First-principles data

Within HSE, tin incorporated on the gallium sublattice neighboring zinc incorporated on the gallium sublattice in β-gallium oxide (lowest-energy configuration for each charge state) (remark: not checked against measurements) is found to have a lowest principal value of the force dipole tensor at defect charge q = 0 (positive when it dilates the crystal) of 9.8 eV, a P2 (q = 0), elastic dipole tensor eigenvalue with P1 ≤ P2 ≤ P3 (positive for expansion) of 11.5 eV and a maximum eigenvalue of the elastic dipole tensor Pij for q = 0 (positive = expansive) of 12.4 eV.
Rhodium in an interstitial position in sapphire (alumina) (lowest-energy configuration for each charge state) was studied in HSE (remark: the supercell may bias an open shell's anisotropy; not checked against measurements), where its algebraically smallest eigenvalue of Pij, the elastic dipole tensor, in the +2 charge state with EF at the valence-band edge (positive if the crystal expands) equals 15.4 eV, its intermediate principal double-force moment of the defect (elastic dipole, positive = expansive), charge +2, Fermi level at the top of the valence band equals 19.0 eV and its P1 in the +2 charge state for EF = Ev (elastic dipole principal values ordered P1 ≥ P2 ≥ P3, positive for dilatation of the crystal) equals 43.9 eV.
Within HSE, chlorine incorporated on the oxygen sublattice neighboring tantalum incorporated on the zirconium sublattice in baddeleyite (zirconia) (lowest-energy configuration for each charge state) (remark: not checked against measurements) is found to have an algebraically smallest eigenvalue of Pij, the elastic dipole tensor, in the -2 charge state with EF at the valence-band edge (positive if the crystal expands) of -1.1 eV, an intermediate principal double-force moment of the defect (elastic dipole, positive = expansive), charge -2, Fermi level at the top of the valence band of 13.4 eV and a P1 in the -2 charge state for EF = Ev (elastic dipole principal values ordered P1 ≥ P2 ≥ P3, positive for dilatation of the crystal) of 27.7 eV.
Within HSE, cadmium incorporated on the gallium sublattice neighboring cadmium incorporated on the gallium sublattice in wurtzite gallium nitride (P63mc) (lowest-energy configuration for each charge state) (remark: the spin is unsure; not checked against measurements) is found to have an algebraically smallest eigenvalue of Pij, the elastic dipole tensor, in the +1 charge state with EF at the valence-band edge (positive if the crystal expands) of 18.1 eV, an intermediate principal double-force moment of the defect (elastic dipole, positive = expansive), charge +1, Fermi level at the top of the valence band of 19.7 eV and a P1 in the +1 charge state for EF = Ev (elastic dipole principal values ordered P1 ≥ P2 ≥ P3, positive for dilatation of the crystal) of 27.3 eV.
Within DD-r2SCAN, titanium incorporated on the silicon sublattice neighboring nitrogen in an interstitial position in 4H-silicon carbide (P63mc) (lowest-energy configuration for each charge state) (remark: not checked against measurements) is found to have an algebraically smallest eigenvalue of Pij, the elastic dipole tensor, in the -1 charge state with EF at the valence-band edge (positive if the crystal expands) of 11.8 eV, an intermediate principal double-force moment of the defect (elastic dipole, positive = expansive), charge -1, Fermi level at the top of the valence band of 19.0 eV and a P1 in the -1 charge state for EF = Ev (elastic dipole principal values ordered P1 ≥ P2 ≥ P3, positive for dilatation of the crystal) of 42.8 eV.
Within DD-r2SCAN, magnesium on a lattice site neighboring oxygen on a lattice site in diamond (carbon) (lowest-energy configuration for each charge state) is found to have an algebraically smallest eigenvalue of Pij, the elastic dipole tensor, in the -1 charge state with EF at the valence-band edge (positive if the crystal expands) of 23.8 eV, an intermediate principal double-force moment of the defect (elastic dipole, positive = expansive), charge -1, Fermi level at the top of the valence band of 30.8 eV and a P1 in the -1 charge state for EF = Ev (elastic dipole principal values ordered P1 ≥ P2 ≥ P3, positive for dilatation of the crystal) of 53.6 eV.
Interstitial B in α-quartz GeO2 (P3121) (in the lowest form on its migration path) was studied in r²SCAN (remark: depends on the cell's size; a rival form or path lies close; not checked against measurements), where its algebraically smallest eigenvalue of Pij, the elastic dipole tensor, in the +3 charge state with EF at the valence-band edge (positive if the crystal expands) equals -8.4 eV, its intermediate principal double-force moment of the defect (elastic dipole, positive = expansive), charge +3, Fermi level at the top of the valence band equals -1.5 eV and its P1 in the +3 charge state for EF = Ev (elastic dipole principal values ordered P1 ≥ P2 ≥ P3, positive for dilatation of the crystal) equals 0.8 eV.
Titanium incorporated on the hafnium sublattice neighboring an oxygen vacancy defect in monoclinic hafnium oxide (lowest-energy configuration for each charge state) was studied in HSE (remark: the supercell may bias an open shell's anisotropy; not checked against measurements), where its lowest principal value of the force dipole tensor at defect charge q = 0 (positive when it dilates the crystal) equals -7.7 eV, its P2 (q = 0), elastic dipole tensor eigenvalue with P1 ≤ P2 ≤ P3 (positive for expansion) equals -4.5 eV and its maximum eigenvalue of the elastic dipole tensor Pij for q = 0 (positive = expansive) equals -2.8 eV.